Simulation summary

Within PBE, MgAl2ZrO6 [R32] is found to have a harmonic average of the effective mass of holes over crystal directions of 0.866 m_0.
HfSnSe4 [P-3m1] was studied in PBE+D3(BJ) (remark: doubtful: the gap is so narrow that the bands may be inverted), where its harmonic average of the effective mass of holes over crystal directions equals 0.510 m_0.